{"compound": "CdHgSe₂", "space_group": "Cm", "system": "CB electrons", "method": "HSE06+SOC", "300 K Seebeck coefficient when doped to 1e+18 carriers per cubic centimeter [uV/K]": -146, "300 K Seebeck coefficient when doped to 1e+19 carriers per cubic centimeter [uV/K]": -47}
{"compound": "RuP₃", "space_group": "P1̄", "method": "r2SCAN+SOC", "remark": "The undoped crystal's own electrons and holes change the coefficient by 10 μV/K or more up to 10¹⁸ per cm³ at 900 K, and the second set's often at heavier doping and lower temperature too. Those values hang on the gap, and on giving electrons and holes the same relaxation time. r2SCAN usually makes a gap too narrow. HSE06 gives these bands a gap of 1.91 eV", "Seebeck coefficient along the maximum-conductivity direction at zero doping and T = 600 K [uV/K]": -240, "Seebeck coefficient along the maximum-conductivity direction at zero doping and T = 900 K [uV/K]": -216, "S (undoped, second-best conducting axis, 600 K) [uV/K]": -744, "S (undoped, second-best conducting axis, 900 K) [uV/K]": -434, "intrinsic Seebeck coefficient along the least conductive principal axis at 600 K [uV/K]": -496, "intrinsic Seebeck coefficient along the least conductive principal axis at 900 K [uV/K]": -252}